Simulation summary

Formula  Symmetry  Method  Remark  Relative energy vs. the Fd-3m polymorph [meV atom⁻¹]
tetragonal SnS2  #122  MACE-MPA-0+D3(BJ) (machine-learned potential)  -  125.9
fluorite-type GeO2  -  MACE-MPA-0 (machine-learned potential)  -  462.9
beta-Si3N4  -  PET-OMAD-S (machine-learned potential)  -  -73.79
β-Sn3N4  -  DFT-PBE  -  100.5
cubic LiIn  #221  rSCAN  doubtful: it includes the strain energy of another functional's geometry  20.71
hexagonal SnO2  #180  WC  doubtful: it includes the strain energy of another functional's geometry  -44.81
cubic AuO2  #225  DFT (LDA)  doubtful: it includes the strain energy of another functional's geometry  96.75
cubic Ge3N4  #220  DFT (LDA)  doubtful: it includes the strain energy of another functional's geometry  -18.97
trigonal TiS2  #164  r2SCAN+rVV10  doubtful: it includes the strain energy of another functional's geometry  -9.69
orthorhombic MgAg2  #63  DFT (r2SCAN)  doubtful: it includes the strain energy of another functional's geometry  -96.52